Cr$_{2}$Cu$_{2}$SbS$_{6}$ (space group C2/m, monoclinic), spin spiral with a rotation angle of 120° by WC -> D(E) averaged from about 0.4 eV below to about 0.4 eV above E$_{F}$ 0.213 states/eV per atom, maximum site-projected spin moment 2.754 μ_B, total energy with respect to the solution started from parallel spins 142.3 meV per Cr atom
Mg$_{6}$WO$_{8}$ (magnesium tungsten oxide) (space group Fm$\bar{3}$m, cubic) by r2SCAN-L -> D(E) averaged from about 0.4 eV below to about 0.4 eV above E$_{F}$ 0.487 states/eV per atom
BaPdRhGe$_{2}$ (barium palladium rhodium germanide) (space group F222, orthorhombic) by GGA-PBEsol -> D(E) averaged from about 0.4 eV below to about 0.4 eV above E$_{F}$ 0.589 states/eV per atom
ZrMn$_{2}$Pd$_{9}$ intermetallic (space group P4/mmm, tetragonal), uniaxial strain ε = +2.4% along [100] by OFR2 -> D(E) averaged from about 0.4 eV below to about 0.4 eV above E$_{F}$ 0.704 states/eV per atom, degree of spin polarisation around E$_{F}$ 4.20 %, maximum site-projected spin moment 3.957 μ_B
TaNb$_{2}$MoS$_{8}$ (tantalum niobium molybdenum sulfide) (space group P$\bar{6}$m2, hexagonal), uniaxial strain ε = +4.5% along [1$\bar{1}$00] by r2SCAN+rVV10 -> D(E) averaged from about 0.4 eV below to about 0.4 eV above E$_{F}$ 0.508 states/eV per atom
IrRh3Al12 (space group Imm2) by SCAN -> D(E) averaged from about 0.4 eV below to about 0.4 eV above E$_{F}$ 0.217 states/eV per atom
WVSTe$_{3}$ (space group P3m1, trigonal), spin polarisation off by DFT-LDA -> D(E) averaged from about 0.4 eV below to about 0.4 eV above E$_{F}$ 0.531 states/eV per atom
La$_{2}$Cu$_{2}$O$_{5}$ (lanthanum copper oxide) (space group P4$_{2}$/m, tetragonal) by HSE -> D(E) averaged from about 0.4 eV below to about 0.4 eV above E$_{F}$ 0.261 states/eV per atom
IrNi$_{6}$Cu$_{5}$ intermetallic (space group Immm, orthorhombic) by TM -> D(E) averaged from about 0.4 eV below to about 0.4 eV above E$_{F}$ 1.142 states/eV per atom, degree of spin polarisation around E$_{F}$ -19.63 %, maximum site-projected spin moment 0.317 μ_B
ordered Co$_{2}$Si$_{0.5}$Ge$_{0.5}$ (space group Pmn2$_{1}$, orthorhombic), using the Ru$_{4}$SiGe cell parameters by r²SCAN -> D(E) averaged from about 0.4 eV below to about 0.4 eV above E$_{F}$ 0.690 states/eV per atom, degree of spin polarisation around E$_{F}$ -48.29 %, maximum site-projected spin moment 1.613 μ_B
La$_{2}$IrO$_{5}$ (lanthanum iridium oxide) (space group I4/m, tetragonal) by SOGGA -> D(E) averaged from about 0.4 eV below to about 0.4 eV above E$_{F}$ 0.598 states/eV per atom
Fe12Al3Ga (space group Imm2), spins ferromagnetic by HLE17 -> D(E) averaged from about 0.4 eV below to about 0.4 eV above E$_{F}$ 0.677 states/eV per atom, degree of spin polarisation around E$_{F}$ -53.21 %, maximum site-projected spin moment 2.507 μ_B
HfZr$_{4}$Se$_{5}$Te$_{5}$ (space group P3m1, trigonal), uniaxial strain ε = +3% along [1$\bar{1}$00] by vdW-DF3-opt1 -> D(E) averaged from about 0.4 eV below to about 0.4 eV above E$_{F}$ 0.288 states/eV per atom
Mo$_{3}$PtS$_{7}$Te (space group Pm, monoclinic) by DFT-LDA -> D(E) averaged from about 0.4 eV below to about 0.4 eV above E$_{F}$ 0.150 states/eV per atom
Ni12AlP3 (space group P4/mmm), +1.6% biaxial strain in the (100) plane, other dimensions held by HSE -> D(E) averaged from about 0.4 eV below to about 0.4 eV above E$_{F}$ 0.420 states/eV per atom, strain energy 7.763 meV/atom, mean in-plane normal stress in the tension-positive convention 7.134 GPa
TiSn$_{2}$NbS$_{8}$ (titanium tin niobium sulfide) (space group P3m1, trigonal) by BEEF-vdW -> D(E) averaged from about 0.4 eV below to about 0.4 eV above E$_{F}$ 0.299 states/eV per atom
TiSn$_{3}$S$_{6}$Te$_{2}$ (space group P3m1, trigonal) by rev-vdW-DF2 -> D(E) averaged from about 0.4 eV below to about 0.4 eV above E$_{F}$ 0.331 states/eV per atom
Pt$_{4}$Ni$_{3}$ intermetallic (space group R3, rhombohedral), spin polarisation off by rVV10 -> D(E) averaged from about 0.4 eV below to about 0.4 eV above E$_{F}$ 1.993 states/eV per atom, energy with respect to the ferromagnetically initialized state 54.17 meV per Ni atom
VSe$_{2}$ (vanadium selenide) (space group P$\bar{3}$m1, trigonal), alternating spin-up and spin-down (10$\bar{1}$0) planes by vdW-DF-C09 -> D(E) averaged from about 0.4 eV below to about 0.4 eV above E$_{F}$ 0.689 states/eV per atom, maximum site-projected spin moment 0.001 μ_B
Ti$_{3}$Co$_{13}$ intermetallic (space group P$\bar{6}$m2, hexagonal), under 16 GPa pressure by GGA-PBEsol -> D(E) averaged from about 0.4 eV below to about 0.4 eV above E$_{F}$ 1.200 states/eV per atom, degree of spin polarisation around E$_{F}$ -21.45 %, maximum site-projected spin moment 1.344 μ_B
MgCu7S5Se3 (space group P3m1) by GGA-PBEsol -> D(E) averaged from about 0.4 eV below to about 0.4 eV above E$_{F}$ 0.745 states/eV per atom
NbWSe$_{5}$ (niobium tungsten selenide) (space group P2$_{1}$/m, monoclinic), biaxial ε$_{∥}$ = +2.4%, (100) plane by HSE -> D(E) averaged from about 0.4 eV below to about 0.4 eV above E$_{F}$ 0.127 states/eV per atom
MgFe2O3 (space group Immm), on the lattice of MgCu2O3 by r²SCAN -> D(E) averaged from about 0.4 eV below to about 0.4 eV above E$_{F}$ 0.441 states/eV per atom, degree of spin polarisation around E$_{F}$ -99.96 %, maximum site-projected spin moment 3.649 μ_B
ordered Hf$_{2.5}$Zr$_{0.5}$Se$_{4}$ (space group P1, triclinic), uniaxial strain ε = +1% along [001] by r²SCAN -> D(E) averaged from about 0.4 eV below to about 0.4 eV above E$_{F}$ 0.455 states/eV per atom, strain energy 0.771 meV/atom, uniaxial stress (tension positive) 1.086 GPa
MgCd2Y3Au2Ag (space group Amm2), Amm2 order with 33% unlike pairs by TM -> D(E) averaged from about 0.4 eV below to about 0.4 eV above E$_{F}$ 0.680 states/eV per atom
Nb$_{4}$WSe$_{10}$ (niobium tungsten selenide) (space group R3m, rhombohedral), biaxial ε$_{∥}$ = -1.5%, (0001) plane by r2SCAN+rVV10 -> D(E) averaged from about 0.4 eV below to about 0.4 eV above E$_{F}$ 0.571 states/eV per atom, strain energy 6.532 meV/atom, mean in-plane normal stress in the tension-positive convention -3.239 GPa
VWMn4 (space group P-3m1), on the lattice of NbWMn4 by r²SCAN -> D(E) averaged from about 0.4 eV below to about 0.4 eV above E$_{F}$ 1.399 states/eV per atom, Hill-averaged shear modulus G$_{H}$ 80.69 GPa, E$_{VRH}$ 217.0 GPa, second-order elastic constant C$_{11}$ 352.4 GPa, second-order elastic constant C$_{12}$ 189.4 GPa, second-order elastic constant C$_{13}$ 159.1 GPa
Ti$_{2}$PtSiGe (space group I4/m, tetragonal) by GGA-PBEsol -> D(E) averaged from about 0.4 eV below to about 0.4 eV above E$_{F}$ 0.645 states/eV per atom
TiNbRh$_{6}$In$_{4}$ intermetallic (space group Pmmm, orthorhombic) by GGA-PBEsol (remark: doubtful: it relaxed to a cell whose proportions differ from the given one's by over 8%) -> D(E) averaged from about 0.4 eV below to about 0.4 eV above E$_{F}$ 0.679 states/eV per atom, energy relative to the ordered I4/mmm structure -1.609 meV/atom
Cu9In2Ge (space group P4/mmm) by SG4 -> D(E) averaged from about 0.4 eV below to about 0.4 eV above E$_{F}$ 0.292 states/eV per atom
CoNiPt$_{2}$ intermetallic (space group Pmmm, orthorhombic), 17% unlike-species pairs, Pmmm ordering by WC -> D(E) averaged from about 0.4 eV below to about 0.4 eV above E$_{F}$ 1.309 states/eV per atom, degree of spin polarisation around E$_{F}$ -40.58 %, maximum site-projected spin moment 1.885 μ_B
Sc$_{8}$ZrP$_{6}$ (scandium zirconium phosphide) (space group R$\bar{3}$, rhombohedral), under 1.5 GPa pressure by GGA-PBEsol -> D(E) averaged from about 0.4 eV below to about 0.4 eV above E$_{F}$ 0.469 states/eV per atom, Hill-averaged shear modulus G$_{H}$ 44.73 GPa, E$_{VRH}$ 112.7 GPa, second-order elastic constant C$_{11}$ 151.6 GPa, second-order elastic constant C$_{12}$ 61.33 GPa, second-order elastic constant C$_{13}$ 60.90 GPa